Computed values

With PBEsol+DMFT, we obtain for layered perovskite Sr2VO4 (ε_biax = -1.5% in the (001) plane) a largest screened d-shell local moment in the paramagnetic phase of 0.652 μ_B, a maximum short-time (τ = 0) d-shell moment of 1.578 μ_B and a ratio of the quasiparticle effective mass to the band mass of 2.034.
With PBEsol+DMFT, we obtain for NbZr3Se6Te2 (P3m1, No. 156) a largest screened d-shell local moment in the paramagnetic phase of 0.380 μ_B, a maximum short-time (τ = 0) d-shell moment of 1.728 μ_B and a ratio of the quasiparticle effective mass to the band mass of 1.188.
Calculations on TiMnFePt (Pmmm) (+2.4% uniaxial strain along [001], other dimensions held) with PBEsol+DMFT yield a largest screened d-shell local moment in the paramagnetic phase of 3.279 μ_B and a maximum short-time (τ = 0) d-shell moment of 3.497 μ_B.
With PBEsol+DMFT, we obtain for MgLa2CoO6 (R-3, No. 148) (+1.6% strain along [0001], no Poisson relaxation) a largest screened d-shell local moment in the paramagnetic phase of 0.990 μ_B and a maximum short-time (τ = 0) d-shell moment of 1.535 μ_B.
With PBEsol+DMFT, we obtain for CaNi3CuB (P6/mmm, No. 191) a largest screened d-shell local moment in the paramagnetic phase of 0.033 μ_B, a maximum short-time (τ = 0) d-shell moment of 0.984 μ_B and a ratio of the quasiparticle effective mass to the band mass of 1.178.
With PBEsol+DMFT, we obtain for TiAg5 (P4/mmm, No. 123) a largest screened d-shell local moment in the paramagnetic phase of 0.642 μ_B, a maximum short-time (τ = 0) d-shell moment of 1.788 μ_B and a ratio of the quasiparticle effective mass to the band mass of 1.401.
With PBEsol+DMFT, we obtain for PdSnBiSb (Pm, No. 6) (lattice parameters set to NiSnBiSb values) a largest screened d-shell local moment in the paramagnetic phase of 0.006 μ_B, a maximum short-time (τ = 0) d-shell moment of 0.742 μ_B and a ratio of the quasiparticle effective mass to the band mass of 1.005.
With PBEsol+DMFT, we obtain for GdMnRuGa2 (I-4m2, No. 119) a largest screened d-shell local moment in the paramagnetic phase of 3.151 μ_B and a maximum short-time (τ = 0) d-shell moment of 3.406 μ_B.
Calculations on TiNiPtAl (F-43m, No. 216) with PBEsol+DMFT yield a largest screened d-shell local moment in the paramagnetic phase of 0.153 μ_B, a maximum short-time (τ = 0) d-shell moment of 1.573 μ_B and a ratio of the quasiparticle effective mass to the band mass of 1.302.
With PBEsol+DMFT, we obtain for NiPt4Al5 (P3m1, No. 156) a largest screened d-shell local moment in the paramagnetic phase of 0.040 μ_B, a maximum short-time (τ = 0) d-shell moment of 0.940 μ_B and a ratio of the quasiparticle effective mass to the band mass of 1.025.
With PBEsol+DMFT, we obtain for Mn2CoIn (F-43m, No. 216) (ε_biax = -1.2% in the (001) plane) a largest screened d-shell local moment in the paramagnetic phase of 3.243 μ_B and a maximum short-time (τ = 0) d-shell moment of 3.472 μ_B.
With PBEsol+DMFT, we obtain for Sr2CuN2O8 (C2/m) a largest screened d-shell local moment in the paramagnetic phase of 0.834 μ_B and a maximum short-time (τ = 0) d-shell moment of 0.930 μ_B.
Calculations on FePd (iron palladium) (Pmma, No. 51) with PBEsol+DMFT yield a largest screened d-shell local moment in the paramagnetic phase of 2.695 μ_B and a maximum short-time (τ = 0) d-shell moment of 2.863 μ_B.
With PBEsol+DMFT, we obtain for FeCoAl2 (I4/mmm) a largest screened d-shell local moment in the paramagnetic phase of 0.363 μ_B, a maximum short-time (τ = 0) d-shell moment of 1.635 μ_B and a ratio of the quasiparticle effective mass to the band mass of 1.474.
Calculations on Fe3GaN (Cmcm) with PBEsol+DMFT yield a largest screened d-shell local moment in the paramagnetic phase of 1.708 μ_B, a maximum short-time (τ = 0) d-shell moment of 2.296 μ_B and a ratio of the quasiparticle effective mass to the band mass of 3.482.
Calculations on Zr3Co3Zn2Hg (Amm2, No. 38) (ε_biax = -4.5% in the (001) plane) with PBEsol+DMFT yield a largest screened d-shell local moment in the paramagnetic phase of 0.260 μ_B, a maximum short-time (τ = 0) d-shell moment of 1.418 μ_B and a ratio of the quasiparticle effective mass to the band mass of 1.256.
Calculations on HfTiSi2C4 (P3m1) with PBEsol+DMFT yield a largest screened d-shell local moment in the paramagnetic phase of 0.000 μ_B and a maximum short-time (τ = 0) d-shell moment of 1.459 μ_B.
With PBEsol+DMFT, we obtain for anti-CdI2-type dititanium oxide (P-3m1, No. 164) (uniaxial strain ∥ [1-100]: -3%) a largest screened d-shell local moment in the paramagnetic phase of 0.073 μ_B, a maximum short-time (τ = 0) d-shell moment of 1.575 μ_B and a ratio of the quasiparticle effective mass to the band mass of 1.219.
With PBEsol+DMFT, we obtain for Pb2FeTaO6 (lead iron tantalate) (Pmm2, No. 25) (uniaxial strain ∥ [001]: -1%) (remark: not the ground state) a largest screened d-shell local moment in the paramagnetic phase of 4.671 μ_B and a maximum short-time (τ = 0) d-shell moment of 4.701 μ_B.
With PBEsol+DMFT, we obtain for MoPt2Co (Cmcm, No. 63) a largest screened d-shell local moment in the paramagnetic phase of 0.540 μ_B, a maximum short-time (τ = 0) d-shell moment of 1.790 μ_B and a ratio of the quasiparticle effective mass to the band mass of 1.469.
With PBEsol+DMFT, we obtain for Mo2Ir3Co3 (Pm, No. 6) (uniaxial strain ∥ [100]: +1%) a largest screened d-shell local moment in the paramagnetic phase of 0.471 μ_B, a maximum short-time (τ = 0) d-shell moment of 1.769 μ_B and a ratio of the quasiparticle effective mass to the band mass of 1.463.
With PBEsol+DMFT, we obtain for Ir4Co5Ni (P-6m2, No. 187) a largest screened d-shell local moment in the paramagnetic phase of 0.892 μ_B, a maximum short-time (τ = 0) d-shell moment of 1.663 μ_B and a ratio of the quasiparticle effective mass to the band mass of 2.061.
With PBEsol+DMFT, we obtain for PtCo3Ni (R3m) (+1.5% uniaxial strain along [010]) a largest screened d-shell local moment in the paramagnetic phase of 1.073 μ_B, a maximum short-time (τ = 0) d-shell moment of 1.719 μ_B and a ratio of the quasiparticle effective mass to the band mass of 2.562.
With PBEsol+DMFT, we obtain for CoPt2Cu2 (P-3m1, No. 164) (+2.4% strain along [0001], no Poisson relaxation) a largest screened d-shell local moment in the paramagnetic phase of 1.805 μ_B and a maximum short-time (τ = 0) d-shell moment of 1.952 μ_B.